DFT results

DFT (r2SCAN) predicts that TmYO2(O2) (Cm) (remark: 4f levels left out) has a calculated band gap of 4.46 eV.
hybrid DFT (HSE06) predicts that HgS4Tl2 (P-42m) has a calculated band gap of 1.18 eV.